At the PBEsol on HSE06 geometries level, Os_Zr in m-ZrO2 (charge -3, spin 1/2, about C1 symmetry, nucleus: O with 2 Zr at 2.03 to 2.18 Å and 1 Os at 2.09 Å, 2.09 Å from the atom with the most spin) (remark: this charge is never the stable one) shows an isotropic ¹⁷O hyperfine coupling a of 1.61 MHz, an axial ¹⁷O hyperfine coupling b (A∥ = a + 2b) of -1.66 MHz, a quadrupole coupling eQVzz/h of ¹⁷O of -2.61 MHz and a net spin on the atom (in its Voronoi cell) of 0.016 electrons.
According to r2SCAN on HSE06 geometries, the (O_i–Sn_Hf) defect complex in monoclinic HfO2 in P2_1/c, No. 14 (charge +1, spin 1/2, about C1 symmetry, nucleus: O with 1 Sn at 2.05 Å and 2 Hf at 2.07 to 2.15 Å, 3.3 Å from the atom with the most spin) (remark: in a test radical the isotropic part was over 25% off the all-electron value) has an isotropic ¹⁷O hyperfine coupling a of -5.04 MHz and an axial ¹⁷O hyperfine coupling b (A∥ = a + 2b) of -2.54 MHz.
According to r2SCAN on HSE06 geometries, Hf on Al's site next to a vacancy of O in alpha-Al2O3 in R-3c (charge -1, spin 1, about C1 symmetry, nucleus: O with 4 Al at 1.86 to 1.98 Å, 3.23 Å from the atom with the most spin) (remark: the ground state is unsure; in a test radical the isotropic part was over 25% off the all-electron value) has an isotropic ¹⁷O hyperfine coupling a of -35.2 MHz and an axial ¹⁷O hyperfine coupling b (A∥ = a + 2b) of -2.92 MHz.
At the PBEsol on HSE06 geometries level, Re_Si in α-quartz SiO2 (charge +1, spin 1, about C2 symmetry, nucleus: O with 2 Si at 1.60 to 1.62 Å, 3.52 Å from the atom with the most spin, mean of 2 alike) shows an isotropic ¹⁷O hyperfine coupling a of -0.70 MHz, an axial ¹⁷O hyperfine coupling b (A∥ = a + 2b) of -0.31 MHz, a quadrupole coupling eQVzz/h of ¹⁷O of -4.99 MHz and a net spin on the atom (in its Voronoi cell) of 0.003 electrons.
According to HSE06 hybrid DFT, Co_Ti in rutile (TiO2) (charge +1, spin 1, about C1 symmetry, nucleus: O with 1 Co at 1.81 Å and 2 Ti at 2.21 to 2.23 Å, with the most spin, mean of 2 alike) (remark: this charge is never the stable one) has an isotropic ¹⁷O hyperfine coupling a of -28.2 MHz, an axial ¹⁷O hyperfine coupling b (A∥ = a + 2b) of -59.4 MHz, a quadrupole coupling eQVzz/h of ¹⁷O of -10.8 MHz, a field-gradient asymmetry η of 0.75, a net spin on the atom (in its Voronoi cell) of 0.798 electrons and a net s spin on the atom (in its PAW sphere) of 0.013 electrons.
At the PBEsol on HSE06 geometries level, Si on Y's site next to a vacancy of Y in cubic Y2O3 in Ia-3 (charge -1, spin 1/2, on the Y site with 6 O at a mean 2.28 Å and the Y site with 6 O at a mean 2.28 Å, about C1 symmetry, nucleus: O with 2 Y at 2.19 to 2.21 Å, with the most spin) (remark: this charge is never the stable one) shows an isotropic ¹⁷O hyperfine coupling a of -22.5 MHz, an axial ¹⁷O hyperfine coupling b (A∥ = a + 2b) of -106 MHz, a quadrupole coupling eQVzz/h of ¹⁷O of -12.9 MHz and a net spin on the atom (in its Voronoi cell) of 0.745 electrons.
At the HSE06 hybrid DFT level, Ag_Ga in beta-Ga2O3 (charge +1, spin 1/2, on the Ga site with 6 O at a mean 2.00 Å, about C1 symmetry, nucleus: O with 2 Ga at 1.87 to 2.00 Å and 1 Ag at 2.00 Å, 3.23 Å from the atom with the most spin) shows an isotropic ¹⁷O hyperfine coupling a of -15.1 MHz, an axial ¹⁷O hyperfine coupling b (A∥ = a + 2b) of -10.1 MHz, a net spin on the atom (in its Voronoi cell) of 0.056 electrons, a net s spin on the atom (in its PAW sphere) of 0.002 electrons and a net p spin on the atom (in its PAW sphere) of 0.049 electrons.
At the r2SCAN on HSE06 geometries level, Os_Mg in MgO in Fm-3m, No. 225 (charge +2, spin 1, about D4h symmetry, nucleus: O with 6 Mg at 2.09 to 2.13 Å, 3.62 Å from the atom with the most spin, mean of 8 alike) (remark: in a test radical the isotropic part was over 25% off the all-electron value) shows an isotropic ¹⁷O hyperfine coupling a of -0.23 MHz and an axial ¹⁷O hyperfine coupling b (A∥ = a + 2b) of -0.18 MHz.